Simulation summary

β-Si$_{3}$N$_{4}$(0001) with respective NH$_{2}$ and NH surface densities of 6.0 and 6.0 nm⁻², reaction N-H* + N-AlMe(OiPr)* → (N)2Al(OiPr)* + CH4 (later ligand exchange; following N-H* + AlMe2(OiPr) → N-AlMe(OiPr)* + CH4; the grafted Al is bonded to one N and two NH2 of the surface), cell area 1.50 nm² by HSE06-D3(BJ)//r²SCAN+rVV10 with a ωB97M-V cluster correction (remark: r2SCAN+rVV10 missed its lab check on barriers; a higher saddle may lie on the way; other bonds change too) => barrier height ΔE‡ 1.18 eV, E(TS) − E(adsorbed products) 1.34 eV
F-terminated Ge(100)-(2×1) (one F per dimer atom), etch step (*Ge)2(*GeF)GeF + H2O(g) → (*Ge)2(*GeF)Ge(OH) + HF(g) (H2O replacing F), cell area 1.28 nm² by rev-vdW-DF2//r²SCAN+rVV10 (remark: r2SCAN+rVV10 missed its lab check on barriers) => E$_{a}$ (from the adsorbed state) 0.53 eV, energy of the transition state with respect to the infinitely separated reactants -0.10 eV, E(TS) − E(adsorbed products) 0.33 eV, overall energy barrier (largest increase from any state to a subsequent one, including desorption) 0.77 eV
α-quartz SiO2(0001) with 9.7 geminal silanols per nm², etch step (*O)SiF3 + HF(g) + MeOH(g) → *OH + CH3OH(g) + SiF4(g) (HF breaking the last Si-O back bond, with MeOH as the proton's relay; once the site has reacted with 1 HF), 1.44 nm² cell by RPBE//r²SCAN+rVV10 (remark: r2SCAN+rVV10 missed its lab check on barriers) => E$_{a}$ (from the adsorbed state) 2.09 eV, energy of the transition state with respect to the infinitely separated reactants 1.33 eV, E(TS) − E(adsorbed products) 1.74 eV, overall energy barrier (largest increase from any state to a subsequent one, including desorption) 2.09 eV
unpassivated W(110) surface, reaction Ti(NMe2)3* → Ti(NMe2)2* + NMe2* (further dissociation; following Ti(NMe2)4 → Ti(NMe2)3* + NMe2*; the grafted Ti is bonded to four W of the surface), 1.13 nm² supercell by rev-vdW-DF2//r²SCAN+rVV10 (remark: not checked against measurements) => E$_{act}$ 0.34 eV, reverse barrier 0.46 eV
bare TiO$_{2}$(101) (anatase), reaction MoO2Cl2 → MoO2Cl* + Cl* (dissociative adsorption), 1.16 nm² supercell by RPBE//r²SCAN+rVV10 (remark: r2SCAN+rVV10 missed its lab check on barriers; a lower path may exist) => E$_{a}$ from the adsorbed state 0.23 eV
Si$_{0.5}$Ge$_{0.5}$(100)-2×1 capped with one Cl per dimer atom, etch step Cl2(g) → Cl (held as an anion, near the surface but with no covalent bond to it) + Cl (on the site's own Ge and its neighbour Si), with the surface's Ge-Si (the named bond) parted (the first reaction of Cl2 near the Ge-Si dimer bond of (*Si)2(*SiCl)GeCl), near the site: one Si atom starts bonded to Cl at 2.04, Ge at 2.38, Ge at 2.39, Ge at 2.46 Å, 1.22 nm² cell by HSE06-D3(BJ)//r²SCAN+rVV10 with a ωB97M-V cluster correction (remark: r2SCAN+rVV10 missed its lab check on barriers; another bond may react more easily; one random arrangement of the alloy) => E$_{a}$ from the adsorbed state 0.90 eV, E$_{TS}$ − E$_{separated}$ reactants 0.73 eV, reverse barrier 0.50 eV, overall barrier height, max(E$_{j}$ − E$_{i}$) for state j after state i 0.90 eV
hydroxylated α-Al$_{2}$O$_{3}$(0001) with 15.3 bridging OH/nm², reaction O-H* + NiCp2 → O-Ni(C5H5)* + CpH (first ligand exchange), 1.37 nm² supercell by rev-vdW-DF2//r²SCAN+rVV10 (remark: r2SCAN+rVV10 missed its lab check on barriers) => E$_{a}$ from the adsorbed state 1.92 eV, E$_{TS}$ − E(separated reactants) 1.28 eV, backward barrier from an intermediate 0.90 eV, overall energy barrier including desorption (largest rise from any state to a later one) 2.03 eV
H-terminated Si(110) (one H per surface Si atom), etch step (*Si)SiF3 + HF(g) + NH3(g) → *SiH + NH3(g) + SiF4(g) (HF breaking the last Si-Si back bond, with NH3 as the proton's relay; once the site has reacted with 2 HF), cell area 1.25 nm² by HSE06-D3(BJ)//r²SCAN+rVV10 (remark: r2SCAN+rVV10 missed its lab check on barriers) => E$_{a}$ (from the adsorbed state) 0.59 eV
otherwise clean (110)-oriented GaSb surface, reaction CH3* + H* → CH4(g) (recombinative desorption) at two top atoms that face each other across a trough (Ga-CH3 and Sb-H), 1.58 nm² supercell by HSE06-D3(BJ)//r²SCAN+rVV10 (remark: r2SCAN+rVV10 missed its lab check on barriers) => E$_{act}$ 1.13 eV, reverse activation barrier measured from the adsorbed final state 2.04 eV
clean zincblende ZnS(110), etch step CF3I(g) → CF3 (on 1 S) + I (on 1 Zn) (CF3I breaking its C-I bond), 1.22 nm² supercell by HSE06-D3(BJ)//r²SCAN+rVV10 (remark: not checked against measurements) => E$_{a}$ from the adsorbed state 2.20 eV, E$_{TS}$ − E$_{separated}$ reactants 1.53 eV, reverse barrier 2.61 eV, overall barrier height, max(E$_{j}$ − E$_{i}$) for state j after state i 2.20 eV
wurtzite-structured ZnO(10$\bar{1}$0) with no adsorbates, reaction Sn(NMe2)4 → Sn(NMe2)3* + NMe2* (dissociative adsorption), 1.34 nm² supercell by r²SCAN+rVV10 (remark: this method missed its lab check on barriers; a lower path may exist; crowded by its periodic images; the saddle may be that of another motion) => E$_{a}$ from the adsorbed state 1.58 eV, E$_{TS}$ − E(separated reactants) -2.01 eV
hydroxylated rutile SnO2(110), with 4.7 terminal OH and 4.7 bridging OH per nm², reaction O-H* + InMe3 → O-InMe2* + CH4 (first ligand exchange), 1.29 nm² cell by HSE06-D3(BJ)//r²SCAN+rVV10 (remark: r2SCAN+rVV10 missed its lab check on barriers; other bonds change too; sensitive to the slab's thickness) => E$_{a}$ from the adsorbed state 0.25 eV, E$_{TS}$ − E(separated reactants) -0.67 eV, reverse activation barrier measured from the adsorbed final state 1.71 eV, overall energy barrier including desorption (largest rise from any state to a later one) 0.25 eV
otherwise clean (10$\bar{1}$0)-oriented GaN surface, reaction N2H4(g) + C2H5* → N2H3* + C2H6(g) (exchange with a surface group; the molecule's H atom bonds to the surface group's C atom, and the rest of the molecule stays on the surface) at a surface Ga atom, neighbouring N site occupied by H, cell area 1.32 nm² by ωB97M-V//r²SCAN+rVV10 (remark: not checked against measurements) => E$_{a}$ from the adsorbed state 2.21 eV, E$_{TS}$ − E(separated reactants) 0.09 eV, reverse activation barrier measured from the adsorbed final state 0.96 eV
chlorinated monoclinic HfO$_{2}$($\bar{1}$11) surface at a Cl coverage of 9.2 nm⁻², ligand transfer Cl* + Ga(CH3)3 → CH3* + GaCl(CH3)2, which hands CH3 to a top Hf atom (originally bonded to 4 O and 3 Cl), 1.31 nm² supercell by ωB97M-V//r²SCAN+rVV10 (remark: r2SCAN+rVV10 missed its lab check on barriers; a lower path may exist; includes the strain of a crowded layer; the saddle may be that of another motion) => E$_{a}$ from the adsorbed state 1.56 eV, E$_{TS}$ − E$_{separated}$ reactants 1.02 eV, overall barrier including desorption (largest rise from any state to a later one) 1.56 eV
H-covered 4H-SiC(0001), reaction SiH4(g) + H* → SiH3* + H2(g) (exchange with a surface group; the molecule's Si atom gives one of its own H atoms to the leaving group, and takes the surface's) at a surface Si atom, 0.98 nm² cell by r²SCAN+rVV10 (remark: not checked against measurements) => E$_{a}$ from the adsorbed state 2.37 eV, E$_{TS}$ − E(separated reactants) 2.24 eV, overall energy barrier including desorption (largest rise from any state to a later one) 2.37 eV
clean hexagonal La$_{2}$O$_{3}$(0001) surface, ligand transfer O* + SF4 → O-SF3* + F*, which hands F to a top La atom (originally bonded to 6 O), 1.20 nm² supercell by rev-vdW-DF2//r²SCAN+rVV10 (remark: not checked against measurements) => E$_{a}$ from the adsorbed state 0.01 eV, E$_{TS}$ − E$_{separated}$ reactants -1.28 eV, reverse barrier 0.33 eV
clean InN(11$\bar{2}$0) surface, reaction AlCl3(g) → AlCl2* + Cl* (dissociative adsorption; AlCl2 goes to the In atom and Cl to the N atom) at two bonded surface atoms (bare In and bare N), 1.40 nm² supercell by r²SCAN+rVV10 (remark: this method missed its lab check on barriers; a lower path may exist) => E$_{a}$ from the adsorbed state 3.41 eV, E$_{TS}$ − E(separated reactants) -0.50 eV, reverse barrier 0.47 eV
pristine AlN(10$\bar{1}$0), etch step COF2(g) → COF (on 1 Al and 1 N) + F (on 1 Al), with the surface's Al-N formed, and Al-N parted (COF2 breaking its C-F bond), cell area 0.93 nm² by r²SCAN+rVV10 (remark: not checked against measurements; crowded by its periodic images; no saddle was found) => kinetic barrier from the starting point of the reaction pathway 0.00 eV
bare cubic TaN(100), distorted, etch step Cl2(g) → 2 Cl (each on 1 Ta) (Cl2 breaking its Cl-Cl bond), 1.54 nm² cell by r²SCAN+rVV10 (remark: not checked against measurements; no saddle was found; the ideal slab's distortion is peculiar to this cell) => activation energy referenced to the starting configuration of the path 0.00 eV